1. C dangling bond (backed by three Si, a C adatom over a second-layer C) near the interface of SiO2 on the polar faces of 4H-SiC (model 2), d = 0.4 Å into a-SiO2 from interface 1, 4H-SiC(0001) Si face / a-SiO2: HISS (remark: one site in one model; the same calculation in HSE06 missed its lab check) position of the +1/0 charge transition level relative to the valence-band maximum of 4H-SiC 2.88 eV